Calculated properties

We ran transition-state theory with Eckart tunneling on PW6B95-D3(BJ)//ωB97X-D3(BJ) on the gas-phase protolysis Sn(N(CH3)2)4 + CH3OH → Sn(N(CH3)2)3(CH3O) + HN(CH3)2 (remark: the same calculation in ωB97M-V missed its lab check on rates; overstated, as the saddle lies below the reactants) and found that its log10 k_HPL at 100 °C (k in cm³/molecule/s) is -14.5, its log10 k_HPL at 200 °C (k in cm³/molecule/s) is -14.4, its log10 k_HPL at 300 °C (k in cm³/molecule/s) is -14.3 and its log10 k_HPL at 400 °C (k in cm³/molecule/s) is -14.2. We ran harmonic transition-state theory on RPBE//rev-vdW-DF2 on the reaction H2* → 2 H* on Ru(0001) precovered with 5.9 C2H5 per nm² (1.02 nm² cell) (remark: any barrier to entering the layer is left out; no saddle, as the path falls straight to the products) and found that its log10 of the reactive uptake coefficient at 300 °C, excluding site blocking by the layer is -2.8. We ran r2SCAN on S on Si's site with added H near the interface of Si3N4 on Si(001) (3.3 Å into the Si from interface 1) (remark: one site in one model; not checked against measurements) and found that its ΔE_pass (molecular H2 reference, E_F at Si midgap, negative if exothermic) is -0.12 eV. We ran B3LYP-D4/C-PCM on HF-mediated Ge–O bond scission in the GeO2 model cluster Ge(OH)3-OGe(OH)3 in water (6 additional explicit water molecules, 1 M etchant, associative mechanism) (remark: this method missed its lab check) and found that its Gibbs free energy rise ΔG (25 °C, between the two barrier-defining points of ωB97M-V) is 6.7 kJ mol⁻¹. When an N atom (in C4H13N2OSn; bonded to 2 C and Sn, and to Ga of the surface) of the adsorbed product of the step O-Sn(NMe2)3* + H2O → O-Sn(NMe2)2(OH)* + HNMe2 (earlier: Sn(NMe2)4 binds at O-H and loses NMe2 as HNMe2) on amorphous InGaZnO4 with 6.9 OH groups/nm² (surface coverage 0.86 nm⁻²) is calculated with PBEsol ΔSCF on r²SCAN+rVV10 geometries (remark: not checked against measurements; one small patch, and a learned potential made the glass; the surface is metastable, as it has a lower form; the product may have lower forms), the ΔBE(N 1s) relative to N bound to 2 C and Sn in TDMASn vapor is -0.03 eV. We ran HSE06 ΔSCF on r²SCAN+rVV10 geometries on a Zr atom (in C2H6NZr; bonded to N, and to 4 O of the surface) of the adsorbed product of the step O-H* + (O)2Zr(NMe2)2* → (O)3Zr(NMe2)* + HNMe2 (earlier: Zr(NMe2)4 binds at O-H and loses NMe2 as HNMe2, then the grafted group loses NMe2 as HNMe2 to another O-H) on amorphous SiO2 with 4.1 OH per nm² (coverage 0.69 per nm²) (remark: not checked against measurements; one small patch, and a learned potential made the glass; the surface is metastable, as it has a lower form; the product may have lower forms; less sure for a transition metal in a compound) and found that its CLS of Zr 3d5/2 relative to Zr coordinated to 4 N in Zr(NMe2)4 vapour is 2.56 eV. When a self-supporting film (orientation (112), thickness 1.09 nm) of NbP (I41md) (asymmetric slab of 10 atomic layers, ordered O adlayer (3.4 atoms/nm²) on the Nb-terminated top surface) is calculated with RPBE on rescaled r²SCAN geometries, the Fermi-level DOS normalized per conductor atom is 0.450 states/(eV atom). We ran r²SCAN+rVV10 on a freestanding HfO2 thin film with (111) orientation and 5 cation layers derived from the R3 bulk structure (indexed on a 5.1 × 5.1 × 5.1 Å cell, with 2 × (O replaced by 2 F) on each face per 44 Å² cell, faces named by its polarization as cut) (remark: not checked against measurements; the film left that phase as it relaxed, and what it became depends on the search) and found that its excess normal force per unit width per face along the 7.13 Å cell edge (positive in tension) is -3.82 N/m, its surface excess stress per side of the slab, at right angles to the 7.13 Å cell axis (negative if compressive) is 3.14 N/m and its magnitude of the excess shear force per unit length per face along the 7.13 Å cell edge is 3.28 N/m. We ran LDA + Kubo-Greenwood on PBEsol geometries on randomly placed F atoms on Rh sites in Rh (Fm-3m) (12.0 per 100 lattice sites, atoms at rest, averaged over directions) (remark: the lattice partly rebuilt itself on relaxing) and found that its residual (zero-temperature) resistivity is 42.1 micro-ohm cm and its concentration-normalised residual resistivity of the defects is 3.5 μΩ cm per % of sites. When a single H adatom on Hf(0001) is calculated with RPBE (remark: the same calculation in r2SCAN+rVV10 missed its lab check on barriers; the slab's magnetism may be an artefact), the surface migration energy by the hopping mechanism, easiest direction is 0.274 eV. We ran r²SCAN+rVV10 on the etch step *Ga + *AsH + HF(g) + NH3(g) → *Ga-F + *AsH-H + NH3(g) (HF splitting its H-F bond over Ga and AsH, with NH3 as the proton's relay) on fully OH- and H-capped GaAs(110), with one OH atop each uppermost Ga and one H atop each uppermost As (cell area 1.35 nm²) (remark: not checked against measurements; a better way to the gas may need less; other bonds change too; the surface is metastable, as it has a lower form) and found that its desorption energy of the gaseous reaction product is 0.78 eV. We ran rev-vdW-DF2 on r²SCAN+rVV10 geometries on one Ne atom in amorphous-phase Ta2O5 (at one cell's bottleneck, in a ring of 5 Ta and 5 O atoms, centred 1.49 Å from the nearest atom of the undisturbed glass, closest contact Ne to O 2.24 Å) (remark: not checked against measurements; a learned potential made the glass; bonds of the glass change; the barrier is only a lower bound for its path; the top is approximate, as no saddle converged) and found that its activation energy of permeability (peak of the lowest-barrier path across the glass, gas-phase reference) is 1.79 eV and its migration barrier from the lowest-energy site to the highest saddle point on the most favorable path through the glass is 1.93 eV. When acetic acid adsorbed on bare zinc-blende ZnS(110) (coverage 0.82 per nm², intact) is calculated with rev-vdW-DF2//r²SCAN+rVV10 (remark: the same calculation in r2SCAN+rVV10 missed its lab check), the binding energy to the surface (negative if bound) is -0.91 eV. When magnesium substituting for titanium (MgTi) in anatase TiO2 (I41/amd) (total magnetic moment 2 μB for q = +2 and 1 μB for q = +1) is calculated with HSE06 + one-dimensional multiphonon theory (remark: the same atoms are lower as another defect; the carrier changes its orbital on the way; from an extrapolated curve; other routes probably dominate; such values missed their lab check badly, and real capture can be far faster), the electron-capture cross section of the +2 charge state at 300 K, direct multiphonon process is 9.8e-22 cm², the electron-capture cross section of the +2 charge state at 150 K, direct multiphonon process is 2.5e-22 cm², the electron-capture cross section of the +2 charge state at 450 K, direct multiphonon process is 4.7e-21 cm², the nonradiative electron capture coefficient at 300 K, direct multiphonon emission, for a center initially in charge state +2 is 1.2e-14 cm³/s and the E_σ for electron capture near 300 K, initial charge state q = +2 is 0.09 eV. When the gas-phase protolysis Sc(acac)3 + HI → Sc(acac)2I + Hacac (Hacac: acetylacetone (enol), acac: acetylacetonate) is calculated with ωB97M-V//ωB97X-D3(BJ) (remark: this method missed its lab check on transition metals' reaction enthalpies), the ΔH_rxn at 298 K is 39.1 kJ mol⁻¹, the reaction free energy ΔG at 100 °C and 1 bar is 24.7 kJ mol⁻¹, the reaction free energy ΔG at 200 °C and 1 bar is 20.7 kJ mol⁻¹, the reaction free energy ΔG at 300 °C and 1 bar is 16.9 kJ mol⁻¹ and the reaction free energy ΔG at 400 °C and 1 bar is 13.2 kJ mol⁻¹. We ran PBEsol ΔSCF on r²SCAN+rVV10 geometries on a Cl atom (bonded to Si, and to Zr of the surface; accepting an H bond from O) of intact adsorbed SiH2Cl2 on hydroxylated monoclinic ZrO2(-111), with 4.5 bridging OH per nm² (coverage 0.75 per nm²) (remark: not checked against measurements; at best metastable, as a reacted form is lower; a bond of the surface opens) and found that its chemical shift ΔE_b of the chlorine 2p3/2 binding energy relative to chlorine bonded to silicon in SiH2Cl2 vapour is -3.28 eV.